Computed values

Formula & Space group & Case & Functional & Remark & Result \\
\hline
HfNb2N3 & P4/mmm & at 6 GPa & PBE & - & DOS within ~0.4 eV of EF 0.440 states/eV per atom \\
C2NbSi & No. 156 & +1.5% uniaxial deformation along [1-100], cell otherwise fixed & AM05 & - & DOS within ~0.4 eV of EF 0.409 states/eV per atom \\
Co2TaTi & No. 123 & sheared by +3.6% between the [001] and [110] axes & PBE & - & DOS within ~0.4 eV of EF 0.870 states/eV per atom; maximum atom-resolved spin moment 0.966 μB \\
AlC4SiW6 & No. 187 & in the Ti6AlSiC4 lattice & PBE & - & DOS within ~0.4 eV of EF 0.620 states/eV per atom \\
CN2Ta3 & No. 38 & - & PBEsol & - & DOS within ~0.4 eV of EF 0.401 states/eV per atom; energy difference ΔE with respect to the Imm2 arrangement having 50% dissimilar-atom pairs 13.51 meV atom⁻¹ \\
Nb2S7Sr3 & No. 12 & - & PBEsol & - & DOS within ~0.4 eV of EF 0.262 states/eV per atom \\
spinel LiO4V2 & - & uniaxial strain ∥ [001]: -1.5% & SCAN & - & DOS within ~0.4 eV of EF 0.287 states/eV per atom; spin polarisation of the electronic states near the Fermi level 91.50 %; maximum atom-resolved spin moment 1.406 μB \\
Co10Fe3Mn & No. 156 & - & PBEsol & - & DOS within ~0.4 eV of EF 1.274 states/eV per atom; spin polarisation of the electronic states near the Fermi level -15.11 %; maximum atom-resolved spin moment 2.128 μB \\
S4V3 & No. 176 & - & WC & - & DOS within ~0.4 eV of EF 0.586 states/eV per atom \\
HfWTi2O8 & Pm & -0.5% biaxial strain in the (001) plane & LAK & doubtful & DOS within ~0.4 eV of EF 0.394 states/eV per atom \\
BNi4Y & No. 191 & uniaxial strain ∥ [11-20]: -1.5% & r2SCAN & - & DOS within ~0.4 eV of EF 0.522 states/eV per atom \\
NbO8Zr3 & No. 38 & - & PBE & doubtful & DOS within ~0.4 eV of EF 0.302 states/eV per atom \\
NbBi2O6 & Pbca & at 5 GPa & PBEsol & - & DOS within ~0.4 eV of EF 0.382 states/eV per atom \\
Mn5Nb5Si6 & No. 157 & under an applied pressure of 4 GPa & r2SCAN & - & DOS within ~0.4 eV of EF 0.534 states/eV per atom; spin polarisation of the electronic states near the Fermi level -5.38 %; maximum atom-resolved spin moment 3.508 μB \\
N7V2W5 & No. 38 & - & r2SCAN & - & DOS within ~0.4 eV of EF 0.489 states/eV per atom \\
C2SiTi2W & No. 186 & - & LAK & - & DOS within ~0.4 eV of EF 0.308 states/eV per atom \\
MoN2W & No. 187 & (0001) biaxial strain, ε = +2.4% & PBEsol & - & DOS within ~0.4 eV of EF 0.456 states/eV per atom; strain energy per atom 24.34 meV atom⁻¹; half-trace of the in-plane stress tensor (compression negative) 16.59 GPa \\
Mo2ReS8W & No. 25 & +1.5% uniaxial deformation along [001], cell otherwise fixed & PBE+D3(BJ) & doubtful: the average over energy may be far from the value at the Fermi level itself, and can even change the other way & DOS within ~0.4 eV of EF 0.235 states/eV per atom \\
Ta4OSe7 & P3m1 & - & LDA & doubtful & DOS within ~0.4 eV of EF 0.651 states/eV per atom \\
Li18Si3Sn5 & No. 156 & in the Li18Si3Ge5 lattice & PBEsol & - & DOS within ~0.4 eV of EF 0.199 states/eV per atom \\
PdSiW & No. 8 & - & LDA & - & DOS within ~0.4 eV of EF 0.547 states/eV per atom \\
Ge2PbSi & No. 156 & in the SnSiGe2 lattice & PBE & - & DOS within ~0.4 eV of EF 0.149 states/eV per atom \\
Ga5SbP4As2 & Cm & on the lattice of Ga5AlP4As2 & PBE & - & DOS within ~0.4 eV of EF 0.194 states/eV per atom \\
W6ZnSiSe6 & P-6 & +2.25% uniaxial strain along [0001] & GFN1-xTB (tight binding) & - & DOS within ~0.4 eV of EF 0.137 states/eV per atom; strain energy per atom 8.998 meV atom⁻¹; uniaxial stress (tension positive) 6.313 GPa \\
HfO8V3 & No. 6 & - & PBEsol & - & DOS within ~0.4 eV of EF 0.339 states/eV per atom; spin polarisation of the electronic states near the Fermi level 82.17 % \\
C2SiTaTi2 & No. 187 & uniaxial strain ∥ [11-20]: +1.6% & WC & - & DOS within ~0.4 eV of EF 0.360 states/eV per atom \\
Nb5As6 & P63/mcm & - & PBEsol & - & DOS within ~0.4 eV of EF 0.576 states/eV per atom \\
In9La11Ni4 & No. 65 & sheared by +3.38% between the [001] and [010] axes & r2SCAN+SOC & - & DOS within ~0.4 eV of EF 0.643 states/eV per atom \\
B4In2N3P3 & No. 156 & - & LDA & doubtful: the cells may differ in a second way, such as a distortion that only some of them made, so their differences needn't come from the stated change & DOS within ~0.4 eV of EF 0.266 states/eV per atom \\
Mo3NbS6Se2 & No. 6 & - & LDA & doubtful & DOS within ~0.4 eV of EF 0.258 states/eV per atom \\
Fe3LaSi2 & No. 191 & (0001) biaxial strain, ε = +1.2% & PBE & - & DOS within ~0.4 eV of EF 0.974 states/eV per atom; maximum atom-resolved spin moment 1.584 μB; half-trace of the in-plane stress tensor (compression negative) 2.401 GPa \\
Mo2N3W & No. 164 & (0001) biaxial strain, ε = +1% & optB88-vdW & - & DOS within ~0.4 eV of EF 0.461 states/eV per atom \\